Calculated properties

PBEsol run on monoclinic GeSi2N4 [P21/m], neutral Si vacancy (V_Si) (site 2 of 2), 28-atom supercell finished: average nearest-neighbor outward relaxation at the defect site = 0.101 Å, largest displacement of a host atom = 0.191 Å
PBE run on orthorhombic CsCu2I3 [Cmcm], neutral I vacancy (V_I) (4-fold site), 24-atom supercell finished: average nearest-neighbor outward relaxation at the defect site = -0.173 Å, largest displacement of a host atom = 0.497 Å
PBEsol run on trigonal Cu2GaAlO4 [P-3m1], neutral Al-on-Cu antisite (Al_Cu), 32-atom simulation cell, -1.2% equibiaxial strain parallel to (0001) finished: average nearest-neighbor outward relaxation at the defect site = 0.020 Å, largest displacement of a host atom = 0.025 Å
PBE run on Al4P3As [R3m], neutral Al-on-P antisite (site 2 of 3), 32-atom cell finished: average nearest-neighbor outward relaxation at the defect site = 0.153 Å, largest displacement of a host atom = 0.197 Å
PBE run on triclinic GaAlS3 [P-1], neutral Ga vacancy (V_Ga), 30-atom supercell finished: average nearest-neighbor outward relaxation at the defect site = -0.047 Å, largest displacement of a host atom = 0.724 Å
PBE run on monoclinic YSc2In3N6 [Cm], neutral In vacancy (V_In) (site 2 of 3), 24-atom supercell finished: average nearest-neighbor outward relaxation at the defect site = 0.121 Å, largest displacement of a host atom = 0.162 Å
PBEsol run on TiNbCN [R3m], neutral Nb vacancy, 28-atom cell finished: average nearest-neighbor outward relaxation at the defect site = 0.036 Å, largest displacement of a host atom = 0.130 Å
PBEsol run on Mg3Zn3S5Se [P3m1], neutral Se vacancy, 48-atom cell finished: average nearest-neighbor outward relaxation at the defect site = -0.248 Å, largest displacement of a host atom = 0.603 Å
PBEsol run on hexagonal TaCr2 [P63/mmc], neutral Cr vacancy (V_Cr) (site 1 of 2), 36-atom supercell finished: average nearest-neighbor outward relaxation at the defect site = -0.077 Å, largest displacement of a host atom = 0.101 Å
rVV10 run on rhombohedral PbSnSe2Te [R3m], neutral Te vacancy (V_Te), 35-atom supercell finished: average nearest-neighbor outward relaxation at the defect site = 0.259 Å, largest displacement of a host atom = 0.260 Å
PBEsol run on R8 Ge, neutral monovacancy (V_Ge) (site 2 of 2), 32-atom supercell finished: average nearest-neighbor outward relaxation at the defect site = -0.102 Å, largest displacement of a host atom = 0.728 Å
PBE run on monoclinic Pb5S4Se [C2/m], neutral Pb vacancy (V_Pb) (next to 4 S and 2 Se), 30-atom supercell finished: average nearest-neighbor outward relaxation at the defect site = 0.137 Å, largest displacement of a host atom = 0.199 Å
PBEsol run on tetragonal RuCoAl2 [P4/mmm], neutral Co vacancy (V_Co), 32-atom supercell finished: average nearest-neighbor outward relaxation at the defect site = -0.024 Å, largest displacement of a host atom = 0.035 Å
PBEsol run on orthorhombic TiPdSi2 [Pmn21], neutral Ti-on-Si antisite (Ti_Si) (next to 4 Pd, 4 Si and 3 Ti), 32-atom supercell finished: average nearest-neighbor outward relaxation at the defect site = 0.032 Å, largest displacement of a host atom = 0.323 Å
rev-vdW-DF2 run on BN [P-6m2], neutral N vacancy (site 2 of 2), under -3% of biaxial strain in the (0001) plane, 36-atom cell finished: average nearest-neighbor outward relaxation at the defect site = -0.151 Å, largest displacement of a host atom = 0.151 Å
PBEsol run on rhombohedral YInN2 [R-3m], neutral Y vacancy (V_Y), 28-atom supercell finished: average nearest-neighbor outward relaxation at the defect site = 0.160 Å, largest displacement of a host atom = 0.162 Å
PBE run on hexagonal Mn6SnBi [P-6m2], neutral Mn vacancy (V_Mn) (12-fold site), 24-atom supercell finished: average nearest-neighbor outward relaxation at the defect site = 0.020 Å, largest displacement of a host atom = 0.148 Å
PBEsol run on tetragonal Ni6AlBi [P4/mmm], neutral Bi vacancy (V_Bi), 32-atom supercell finished: average nearest-neighbor outward relaxation at the defect site = -0.111 Å, largest displacement of a host atom = 0.188 Å
PBEsol run on orthorhombic Ti3MoSi4 [Pmmm], neutral Ti vacancy (V_Ti) (site 1 of 3), -1.5% biaxial epitaxial strain on (010) (ordered-phase indexing), 32-atom simulation cell finished: average nearest-neighbor outward relaxation at the defect site = -0.051 Å, largest displacement of a host atom = 0.151 Å
r2SCAN run on Ge5Si [P-3m1], neutral Si vacancy, 36-atom cell finished: average nearest-neighbor outward relaxation at the defect site = -0.217 Å, largest displacement of a host atom = 0.385 Å
PBEsol run on tetragonal SnSi4Ge5 [I-4m2], neutral Sn-on-Si antisite (Sn_Si) (site 1 of 2), 30-atom supercell finished: average nearest-neighbor outward relaxation at the defect site = 0.174 Å, largest displacement of a host atom = 0.196 Å
PBEsol run on trigonal GaAl2PAs2 [P3m1], neutral Al-on-P antisite (Al_P), 24-atom supercell finished: average nearest-neighbor outward relaxation at the defect site = 0.160 Å, largest displacement of a host atom = 0.164 Å
PBEsol run on HfGe5N8 [I-4], neutral N vacancy (next to 3 Ge), 28-atom cell finished: average nearest-neighbor outward relaxation at the defect site = -0.053 Å, largest displacement of a host atom = 0.190 Å
PBE run on monoclinic SnSi6Ge7 [Cm], neutral Ge vacancy (V_Ge) (site 7 of 7), 42-atom supercell finished: average nearest-neighbor outward relaxation at the defect site = -0.620 Å, largest displacement of a host atom = 2.058 Å
r2SCAN run on trigonal NbSi3C4 [P3m1], neutral Si-on-Nb antisite (Si_Nb), 32-atom supercell finished: average nearest-neighbor outward relaxation at the defect site = -0.167 Å, largest displacement of a host atom = 0.210 Å
PBEsol run on trigonal MgCdZn2O4 [P3m1], neutral Zn-on-Cd antisite (Zn_Cd), 32-atom supercell finished: average nearest-neighbor outward relaxation at the defect site = -0.175 Å, largest displacement of a host atom = 0.217 Å
PBEsol run on monoclinic Cd3SSe2 [Cm], neutral S vacancy (V_S) (site 2 of 2), 24-atom supercell finished: average nearest-neighbor outward relaxation at the defect site = -0.203 Å, largest displacement of a host atom = 0.837 Å
r2SCAN run on Ga2AlAsSb2 [P3m1], neutral Sb vacancy (next to 3 Al and 1 Ga), 24-atom cell finished: average nearest-neighbor outward relaxation at the defect site = -0.177 Å, largest displacement of a host atom = 0.696 Å
PBEsol run on HfTaC2 [R-3m], neutral Ta-on-Hf antisite, 28-atom cell finished: average nearest-neighbor outward relaxation at the defect site = -0.032 Å, largest displacement of a host atom = 0.033 Å
PBE run on tetragonal Cu3AgBr4 [P-42m], neutral Cu-on-Ag antisite (Cu_Ag), -2% biaxial epitaxial strain on (001) (ordered-phase indexing), 32-atom simulation cell finished: average nearest-neighbor outward relaxation at the defect site = -0.198 Å, largest displacement of a host atom = 0.198 Å
r2SCAN run on hexagonal ScTe [P63/mmc], neutral Te vacancy (V_Te) (site 2 of 2), 32-atom supercell finished: average nearest-neighbor outward relaxation at the defect site = -0.255 Å, largest displacement of a host atom = 0.258 Å
r2SCAN run on tetragonal ZrSi5N8 [I-4], neutral Si vacancy (V_Si) (site 1 of 2), 28-atom supercell finished: average nearest-neighbor outward relaxation at the defect site = -0.105 Å, largest displacement of a host atom = 0.850 Å